Simulation summary

According to r2SCAN meta-GGA, Pm2Zr2O7 (space group Fd-3m) has a ΔHf of -3.8 eV per atom.
According to r2SCAN meta-GGA, Nb1 O2 (space group I41/a, no. 88) has a bulk modulus B0 of 229 GPa. As measured, Nb1 O2 (tetragonal, I41/a) has a bulk modulus of 235.42 GPa (296 K, adiabatic, Hill average from single-crystal constants, ultrasonic pulse).
According to r²SCAN+rVV10, the (211) surface of Cd2GeTe4 (space group P-42m) (remark: may be polar) has a surface energy γ of 0.5 J m-2.
At the r²SCAN+rVV10 level, Cs2Te2 (space group Pbam) shows a theoretical density of 4.94 g/cm3, an E_hull (compound itself excluded from the hull) of -43 meV atom⁻¹ and a cohesive energy per atom of 2.74 eV per atom.
At the r2SCAN meta-GGA level, C-type AlP3O9 shows a modulus of elasticity in shear of 65 GPa and a tensile modulus of 149 GPa.
At the r2SCAN meta-GGA level, a (001)-oriented surface of Al1 B2 Mo2 (space group I-4m2, no. 119) shows a surface energy γ of 1.9 J m-2.
According to r2SCAN meta-GGA, a (10-1)-oriented surface of Os2 P2 Th1 (space group C2/c, no. 15) has a surface energy γ of 1.2 J m-2.
At the r2SCAN meta-GGA level, LaPd2 (space group P-62m) shows a theoretical density of 9.07 g/cm3, an E_hull (compound itself excluded from the hull) of 51 meV atom⁻¹, a cohesive energy per atom of 4.85 eV per atom and an electronic density of states at the Fermi level N(EF) of 0.45 per eV per atom.
At the r2SCAN meta-GGA level, a (111)-oriented surface of B1 Ni12 Pd4 (space group Im-3m, no. 229) shows an adsorption energy of intact H2O (r²SCAN) of -0.62 eV.
According to r2SCAN meta-GGA, a (131)-oriented surface of Al1 Cu1 Pt3 (space group Cmcm, no. 63) has a work function Φ of 5.0 eV.
According to learned potential, on a structure that it relaxed and DFT didn't, the (001) surface of NiPt4Te4 (space group P2/m) has a hydrogen adsorption energy predicted by a machine-learning interatomic potential on a structure optimised by the potential rather than by DFT of -0.61 eV.
At the r²SCANh level, Cu1 Li11 Nb4 O48 Te8 Zr4 (space group P1, no. 1) shows a calculated Eg of 1.9 eV.
According to r²SCAN+rVV10, In4SbAs3 (space group Cmcm) has a magnetization M of 0.0 Bohr magnetons per atom.
At the r2SCAN meta-GGA level, a neutral missing barium atom (VBa) in Ba1 Pt1 Sb1 (space group P63/mmc, no. 194) (Ba-rich) shows a formation energy of 4.5 eV.
According to r2SCAN meta-GGA, a (011)-oriented surface of Hf2 N1 O2 Ta1 (space group Amm2, no. 38) has a surface energy γ of 2.4 J m-2.
At the r²SCANh level, In16Ga15Si2P31 (space group Pm) shows a calculated band gap with SOC of 1.42 eV, a theoretical density of 4.45 g/cm3 and an E_hull (compound itself excluded from the hull) of 42 meV atom⁻¹.
According to r2SCAN meta-GGA, NbO(AsO4) (space group Cc) has a modulus of elasticity in shear of 42 GPa and a tensile modulus of 100 GPa.
At the r²SCAN+rVV10 level, Cs1 Ge1 Li10 Mg1 S16 Sb3 (space group P-1, no. 2) shows a ΔHf of -1.0 eV per atom.
According to r²SCAN+rVV10, AgIn2GaTe3Se2 (space group P1) has a magnetization M of 0.0 Bohr magnetons per atom.
At the r²SCAN+U level, Mo7 O24 P6 (space group P-1, no. 2) shows a modulus of elasticity in shear of 54 GPa and a tensile modulus of 142 GPa.
According to r2SCAN meta-GGA, Na2Mg2NiGa4Al18Ti2O41 (space group Cm) has a theoretical density of 3.94 g/cm3, an E_hull (compound itself excluded from the hull) of 64 meV atom⁻¹ and a cohesive energy per atom of 5.99 eV per atom.
According to r²SCAN+rVV10, a (110)-oriented surface of Al4 F24 In1 K4 Na4 Tl3 (space group P-43m, no. 215) (remark: about 1.4 eV less on a face of like energy) has an ionization potential (semilocal DFT) of 5.63 eV and a χ (semilocal DFT) of 0.88 eV.
According to r2SCAN meta-GGA, a neutral missing selenium atom (VSe) in Mo3 Na2 Se4 (space group P-1, no. 2) has a net magnetic moment of the vacancy supercell relative to the pristine supercell of 0.00 μ_B.
According to r2SCAN meta-GGA, Be1 Cu1 (space group P213, no. 198) has a magnetization M of 0.0 Bohr magnetons per atom.
At the r2SCAN meta-GGA level, K1 Nb3 Os8 Sn5 Sr2 (space group P4/mmm, no. 123) shows a theoretical density of 10.25 g/cm3, an E_hull (compound itself excluded from the hull) of 244 meV atom⁻¹, a cohesive energy per atom of 5.60 eV per atom and an electronic density of states at the Fermi level N(EF) of 0.24 per eV per atom.
At the r2SCAN meta-GGA level, Nb1 Te1 (space group P63/m, no. 176) shows a theoretical density of 5.97 g/cm3, an E_hull (compound itself excluded from the hull) of 195 meV atom⁻¹, a cohesive energy per atom of 4.66 eV per atom and an electronic density of states at the Fermi level N(EF) of 0.86 per eV per atom.
According to r2SCAN meta-GGA, a (310)-oriented surface of NbO-type ReN has a work function Φ of 4.9 eV.
At the r2SCAN meta-GGA level, a (01-18)-oriented surface of Hg3 Na16 Te8 (space group R-3m, no. 166) shows a surface energy γ of 0.2 J m-2.
According to r2SCAN meta-GGA, the (100) surface of Mg2RhSnSbO8 (space group C2) has a surface energy γ of 0.8 J m-2.
At the r2SCAN meta-GGA level, the (121) surface of MgAlBO4 (space group Pnma) shows a surface energy γ of 1.6 J m-2.
According to r2SCAN meta-GGA, Ag5 Ga6 O12 (space group Pmmn, no. 59) has a ΔHf of -1.4 eV per atom.
According to r²SCAN+U, Fe2 O3 (space group C2/m, no. 12) has a magnetization M of 0.5 Bohr magnetons per atom. Measurements on Fe2 O3 (phase not stated) find a saturation moment per atom of 0.48 μB (saturation moment at 0 K, printed per Fe atom, ferromagnetic form).